Task: estimate the harmonic transition-state theory on rev-vdW-DF2 result for the step Ta(CH3)4Cl* + H* → Ta(CH3)3Cl* + CH4* on Al3Ta(110) with Al termination (remark: this method missed its lab check on barriers; a lower path, on which other bonds change too, may exist; a lower minimum lies just before the saddle).
Answer: 200 °C forward rate constant per site at unit coverages, log10(k/s⁻¹) 7.0, 300 °C forward rate constant per site at unit coverages, log10(k/s⁻¹) 8.2 and 400 °C forward rate constant per site at unit coverages, log10(k/s⁻¹) 9.0

Q: What does harmonic transition-state theory on rev-vdW-DF2 give for SiH3CH2CHCH2(ads) → SiH2CH2CHCH2(ads) + H(ads) on Si-terminated PtSi(011) (axes b < a < c) (remark: this method missed its lab check on barriers; the saddle has no imaginary mode on a rigid slab; the barrier may be too low, as DFT didn't follow the whole path)?
A: The log10(k_f/s⁻¹) at 200 °C is 8.2, the log10(k_f/s⁻¹) at 300 °C is 8.7, the log10(k_f/s⁻¹) at 400 °C is 9.1, the log10 of the reverse reaction rate per site in s⁻¹ at unit coverages and 300 °C is 1.3 and the log10 of the reaction probability per incident gas molecule at 300 °C is 0.0.

Q: What does harmonic transition-state theory on rev-vdW-DF2 give for the reaction Ni(CH2CHCH)* → Ni* + CH2CHCH* on Al/Ni-terminated NiAl(110) precovered with 6.4 Al(CH3) per nm² (0.94 nm² cell) (remark: this method missed its lab check on clean surfaces' barriers; the layer rearranges into a higher form than its reference, and a lower one may exist; an adsorbed state may be short-lived; the barrier may be far too high, as the path may not begin at the reactant's lowest pose; the saddle has no imaginary mode on a rigid slab; the barrier may be too low, as DFT didn't follow the whole path)?
A: The log10(k_f/s⁻¹) at 200 °C is 2.3, the log10(k_f/s⁻¹) at 300 °C is 4.1, the log10(k_f/s⁻¹) at 400 °C is 5.4 and the log10 of the reverse reaction rate per site in s⁻¹ at unit coverages and 300 °C is 1.6.

Task: estimate the harmonic transition-state theory on r²SCAN+rVV10//rev-vdW-DF2 result for the reaction MoO2Cl2* → MoO2Cl* + Cl* on Si-terminated tetragonal MoSi2(112) precovered with 16.9 Si per nm² (1.24 nm² cell) (remark: the same calculation in rev-vdW-DF2 missed its lab check on clean surfaces' barriers; the surface itself rearranges; the layer rearranges into a lower form than its reference; the layer has a lower arrangement that the search missed; counts from the reactant's rearranged layer; may be too fast, as any rise to the separated fragments isn't counted).
Answer: log10(k_f/s⁻¹) at 200 °C 9.4, log10(k_f/s⁻¹) at 300 °C 9.9 and log10(k_f/s⁻¹) at 400 °C 10.3

Task: estimate the harmonic transition-state theory on RPBE//rev-vdW-DF2 result for the reaction CC(O)O* → CO2* + C* on Ru(0001).
Answer: log10(k_f/s⁻¹) at 200 °C 8.4, log10(k_f/s⁻¹) at 300 °C 9.3, log10(k_f/s⁻¹) at 400 °C 9.9 and log10 of the reverse reaction rate per site in s⁻¹ at unit coverages and 300 °C 8.7

Task: estimate the harmonic transition-state theory on r²SCAN+rVV10//rev-vdW-DF2 result for H atom transfer from adsorbed CH3CH2CH2 to the Al-terminated RuAl(100) surface, leaving CH3CHCH2* (remark: the same calculation in rev-vdW-DF2 missed its lab check on barriers).
Answer: log10(k_f/s⁻¹) at 200 °C 2.1, log10(k_f/s⁻¹) at 300 °C 4.0, log10(k_f/s⁻¹) at 400 °C 5.3 and log10 of the reverse reaction rate per site in s⁻¹ at unit coverages and 300 °C 9.6

Q: What does harmonic transition-state theory on optB88-vdW//rev-vdW-DF2 give for the reaction CHCCHCC* → CHCC* + CHC* on Al/Ir-terminated IrAl(110) (remark: the same calculation in rev-vdW-DF2 missed its lab check on barriers)?
A: The log10(k_f/s⁻¹) at 200 °C is -8.6, the log10(k_f/s⁻¹) at 300 °C is -4.7, the log10(k_f/s⁻¹) at 400 °C is -2.0 and the log10 of the reverse reaction rate per site in s⁻¹ at unit coverages and 300 °C is 3.4.

Task: estimate the harmonic transition-state theory on r²SCAN+rVV10//rev-vdW-DF2 result for F atom transfer from adsorbed SiF3CH3 to the Si-terminated Mo3Si(110) surface, leaving SiF2CH3* (remark: the same calculation in rev-vdW-DF2 missed its lab check on barriers).
Answer: log10(k_f/s⁻¹) at 200 °C 1.8, log10(k_f/s⁻¹) at 300 °C 3.6, log10(k_f/s⁻¹) at 400 °C 4.8, log10 of the reverse reaction rate per site in s⁻¹ at unit coverages and 300 °C 4.7 and log10 of the reaction probability per incident gas molecule at 300 °C -8.9

Task: estimate the harmonic transition-state theory on optB88-vdW//rev-vdW-DF2 result for the reaction RhCl* + H* → Rh* + HCl* on Si-terminated MnP-type RhSi(011) (axes b < a < c) (remark: the same calculation in rev-vdW-DF2 missed its lab check on barriers).
Answer: 200 °C forward rate constant per site at unit coverages, log10(k/s⁻¹) -1.3, 300 °C forward rate constant per site at unit coverages, log10(k/s⁻¹) 1.4, 400 °C forward rate constant per site at unit coverages, log10(k/s⁻¹) 3.3 and log10 of the reverse reaction rate per site in s⁻¹ at unit coverages and 300 °C 12.3

Q: What does harmonic transition-state theory on r²SCAN+rVV10//rev-vdW-DF2 give for CoCl* + * → Co* + Cl* on Si-terminated CoSi2(111), with * a surface site (remark: the same calculation in rev-vdW-DF2 missed its lab check on barriers)?
A: The log10(k_f/s⁻¹) at 200 °C is 10.9, the log10(k_f/s⁻¹) at 300 °C is 11.2, the log10(k_f/s⁻¹) at 400 °C is 11.4 and the log10 of the reverse reaction rate per site in s⁻¹ at unit coverages and 300 °C is 8.5.

Q: What does harmonic transition-state theory on RPBE//rev-vdW-DF2 give for the reaction Mo(PhMe)* + O* → Mo(cyclo[C(CH2)CHCHCHCHCH])* + OH* on Mo(110) (remark: the barrier may be far too high, as the path may not begin at the reactant's lowest pose)?
A: The 200 °C forward rate constant per site at unit coverages, log10(k/s⁻¹) is -6.7, the 300 °C forward rate constant per site at unit coverages, log10(k/s⁻¹) is -3.3, the 400 °C forward rate constant per site at unit coverages, log10(k/s⁻¹) is -0.9 and the log10 of the reverse reaction rate per site in s⁻¹ at unit coverages and 300 °C is 1.6.

Task: estimate the harmonic transition-state theory on r²SCAN+rVV10//rev-vdW-DF2 result for H–O bond cleavage in adsorbed OH on Ir(111), leaving H* and O* (remark: the same calculation in rev-vdW-DF2 missed its lab check on barriers).
Answer: log10(k_f/s⁻¹) at 200 °C 3.6, log10(k_f/s⁻¹) at 300 °C 5.2, log10(k_f/s⁻¹) at 400 °C 6.4 and log10 of the reverse reaction rate per site in s⁻¹ at unit coverages and 300 °C 1.8